[HSE06 on r²SCAN geometries] amorphous InGaZnO4 (cooled at 270 K/ps), O atom (neighbours Ga at 1.79 Å (which has 4 O), Zn at 1.91 Å (4 O), Zn at 1.92 Å (4 O); 2.41 Å from the defect) at interstitial H (charge 0; as H on metal; nearest metals Zn at 1.8 Å, Zn at 2.0 Å, In at 2.3 Å, Ga at 2.7 Å and Ga at 3.1 Å) (remark: a learned potential made the glass; this form is never the stable one in HSE06): isotropic ¹⁷O hyperfine coupling = -31.2 MHz, principal ¹⁷O hyperfine value (smallest in size) = -17.1 MHz, principal ¹⁷O hyperfine value (middle in size) = -17.3 MHz, principal ¹⁷O hyperfine value (largest in size) = -59.2 MHz